Calculated properties

formula & system & method & remark & energy relative to the polar Pca21 phase [meV per formula unit] \\
\hline
cation–anion co-doped tetragonal HfO2 (P42/nmc) with Gd on 6.25% of cation sites and F on 3.12% of anion sites & stress-free, Hf30Gd2O62F2 SQS supercell, one configuration & HSE06 on r2SCAN+rVV10 geometries & the same calculation in r2SCAN+rVV10 missed its lab check & 64.4 \\
antipolar orthorhombic (Pbca) Hf0.5Zr0.5O2 with Zn on 6.25% of the cation sites and W on 6.25% of the cation sites & stress-free, one quasi-random Hf14Zr14Zn2W2O64 cell & DFT-PBEsol & not checked against measurements & -6.7 \\
monoclinic (P21/c) ZrO2 with N on 1.56% of the anion sites and Cl on 1.56% of the anion sites & stress-free, Zr32O62NCl cell & HSE06 on r2SCAN+rVV10 geometries & not checked against measurements & -63.4 \\
non-polar orthorhombic (Pbcn) HfO2 with Ba on 6.25% of the cation sites and W on 6.25% of the cation sites & stress-free, one quasi-random Hf28Ba2W2O64 cell & DFT-r2SCAN & not checked against measurements & -25.4 \\
monoclinic (P21/c) HfO2 with Al on 6.25% of the cation sites and W on 3.12% of the cation sites & stress-free, one quasi-random Hf29Al2WO64 cell & DFT-r2SCAN & not checked against measurements & -57.1 \\
P21/c monoclinic Hf0.5Zr0.5O2 with cation-site Sc (3.12%) and anion-site H (1.56%) & stress-free, Zr16Hf15ScO63H SQS supercell, one configuration & r2SCAN+rVV10 & not checked against measurements & -40.7 \\
Hf0.5Zr0.5O2:Li (6.25 cat%) in the monoclinic P21/c phase with compensating V_O on 4.69% of sites & stress-free, Hf15Zr15Li2O61 SQS supercell, one configuration & DFT-r2SCAN & not checked against measurements; the polar phase is strongly distorted & -45.0 \\
tetragonal HfO2 in P42/nmc with Ca at 3.12% of the cation sites, compensating O vacancies at 1.56% and non-compensating O vacancies at 3.12% of the O sites & stress-free, Hf31CaO61 SQS supercell, one configuration & DFT-PBEsol & the same calculation in r2SCAN+rVV10 missed its lab check; the tetragonal cell is distorted, and is tetragonal only on average & 44.8 \\